Simulation summary

At the r2SCAN level, an In atom (bonded to 5 O; 3.45 Å from the defect) at an O vacancy (charge +2; the missing O was bonded to 1 Ga and 3 Zn; nearest metals Zn at 2.1 Å, Zn at 2.6 Å, Zn at 2.7 Å, Ga at 2.9 Å and In at 3.5 Å) in non-crystalline InGaZnO4 (remark: not checked against measurements; a learned potential made the glass; without the cell's charged background, about 0.2 eV higher per unit of positive charge; with the core hole its sign may differ) shows an In 1s binding energy shift without final-state effects, relative to the In average in the defect-free film of -0.02 eV and an initial-state indium 1s core-electron binding energy minus that of the same atom without the defect of 0.13 eV.